Crystal  Symmetry  System  Method  Remark  Result
wurtzite GaN  P63mc  vacancy of Ga next to a vacancy of N, charge +3, spin 3/2, about Cs symmetry, nucleus: Ga with 4 N at 1.93 to 1.94 Å, 1.93 Å from the atom with the most spin  r2SCAN on HSE06 geometries  a state with opposed spins is lower; the ground state is unsure  ⁶⁹Ga quadrupole coupling constant -5.90 MHz; Voronoi atomic spin population ρ -0.006 electrons
IGZO  P2/m  F–F complex (Fᵢ–Fᵢ), Ga and Zn ordered in rows, charge -1, spin 1/2, about Cs symmetry, nucleus: Ga with 1 F at 1.89 Å and 5 O at 1.91 to 2.11 Å, 1.91 Å from the atom with the most spin, mean of 2 alike  HSE  this charge is never the stable one  ⁶⁹Ga quadrupole coupling constant -23.7 MHz; asymmetry of the EFG tensor 0.82; Voronoi atomic spin population ρ -0.007 electrons; spin-up minus spin-down s occupation in the atom's PAW sphere -0.004 electrons; p-projected spin magnetization within the atom's PAW sphere -0.007 electrons; d-orbital spin population in the atom's PAW sphere -0.001 electrons
beta-gallium oxide  C2/m  missing Ga atom, charge -2, spin 1/2, on the Ga site with 4 O at a mean 1.84 Å, about Cs symmetry, nucleus: Ga with 6 O at 1.87 to 2.21 Å, part of the defect, 6.55 Å from the atom with the most spin  r2SCAN on HSE06 geometries  the state is in doubt  ⁶⁹Ga quadrupole coupling constant -36.7 MHz; Voronoi atomic spin population ρ 0.000 electrons